optB88-vdW//rev-vdW-DF2 gives the reaction NiCp(NO)(g) + 5 HCOOH(g) → Ni(s) + 10 CO(g) + 15/2 H2(g) + NO(g) (remark: this method missed its lab check, putting depositions too far uphill) a ΔE_elec of reaction of 11.76 eV, a ΔG at 200 °C with each gas at 1 bar of 1.39 eV, a ΔG at 300 °C with each gas at 1 bar of -0.35 eV and a ΔG at 400 °C with each gas at 1 bar of -2.11 eV.
optB88-vdW//rev-vdW-DF2 gives the overall reaction WCl5(g) + (5/2) SiH4(g) = W(s) + (5/2) SiCl2(g) + 5 H2(g) (remark: this method missed its lab check, putting depositions too far uphill) a ΔE_elec of reaction of 0.44 eV, a ΔG at 200 °C with each gas at 1 bar of -2.26 eV, a ΔG at 300 °C with each gas at 1 bar of -2.76 eV and a ΔG at 400 °C with each gas at 1 bar of -3.27 eV.
RPBE//rev-vdW-DF2 gives the reaction MoF6(g) + 3 SiH4(g) → Mo(s) + 3 SiF2(g) + 6 H2(g) (remark: this method missed its lab check, putting depositions too far uphill) a ΔE_elec of reaction of -1.52 eV, a ΔG at 200 °C with each gas at 1 bar of -5.06 eV, a ΔG at 300 °C with each gas at 1 bar of -5.74 eV and a ΔG at 400 °C with each gas at 1 bar of -6.41 eV.
optB88-vdW//rev-vdW-DF2 predicts that 5 Ti(CH3CH(CH3)O)4(g) + 9 SiH2Cl2(g) → Ti5Si3(s) + 6 SiHCl3(g) + 20 CH3C(CH3)O(g) + 16 H2(g) (remark: this method missed its lab check, putting depositions too far uphill) has a ΔE_elec of reaction of 30.77 eV, a ΔG at 200 °C with each gas at 1 bar of 7.25 eV, a ΔG at 300 °C with each gas at 1 bar of 3.13 eV and a ΔG at 400 °C with each gas at 1 bar of -1.01 eV.
rev-vdW-DF2 predicts that the reaction Cu(acac)2(g) + 1/2 (CH3)2NNH2(g) → Cu(s) + 4/3 Hacac(g) + 2/3 CH3CCH(g) + 2/3 CH2CO(g) + 1/2 CH2NH(g) + 1/2 HCN(g) + 2/3 H2O(g) (Hacac: acetylacetone (enol), acac: acetylacetonate) (remark: this method missed its lab check, putting depositions too far uphill) has a ΔE_elec of reaction of 2.11 eV, a ΔG at 200 °C with each gas at 1 bar of -0.43 eV, a ΔG at 300 °C with each gas at 1 bar of -0.89 eV and a ΔG at 400 °C with each gas at 1 bar of -1.36 eV.
RPBE//rev-vdW-DF2 gives the reaction HfCl4(g) + Si3H8(g) → HfSi(s) + 2 SiCl2(g) + 4 H2(g) (remark: this method missed its lab check, putting depositions too far uphill) a ΔE_elec of reaction of 3.61 eV, a ΔG at 200 °C with each gas at 1 bar of 1.21 eV, a ΔG at 300 °C with each gas at 1 bar of 0.76 eV and a ΔG at 400 °C with each gas at 1 bar of 0.31 eV.